Computed values

1. Sr2Au2TiSe5 (C2/m): optPBE-vdW density of electronic states g(E) within roughly 0.2 eV on either side of the Fermi level 0.222 states/eV per atom
2. NiIn5 (Pmma): DFT-LDA calculated band gap Eg 0.0 eV
3. SrMn7O12 (Im-3), -1% biaxial strain in the (001) plane: r²SCAN calculated band gap Eg 0.0 eV
4. InGa3Al4Sb8 (R3m): MACE-MPA-0+D3(BJ) (machine-learned potential) c44 20.39 GPa, ν_VRH 0.312, Vickers hardness HV from an empirical formula 3.623 GPa, longitudinal wave velocity of the polycrystalline aggregate 4.209 km s⁻¹, vt (polycrystal) 2.202 km s⁻¹, elastic-constant Debye temperature TD 237.4 K